Calculations on an O atom (bonded to 2 Ga and 1 Zn; 2.70 Å from the defect) at interstitial H (charge -1; as a hydroxyl; nearest metals Zn at 2.4 Å, Ga at 2.4 Å, Ga at 2.4 Å, Ga at 2.5 Å and Ga at 2.7 Å) in amorphous oxide with a metal composition of In:Ga:Zn = 1:4:1 with DFT-r2SCAN (remark: not checked against measurements; a learned potential made the glass; metals trap two of the electrons, and in HSE06 such forms are almost never as stable as charge +1; includes a lasting rearrangement of the glass; without the cell's charged background, about 0.2 eV higher per unit of positive charge; with the core hole its sign may differ) yield an initial-state chemical shift of the O 1s binding energy from its mean in the defect-free film of -0.40 eV and an initial-state contribution to the O 1s binding energy shift, referenced to the same atom with no defect present of 0.48 eV.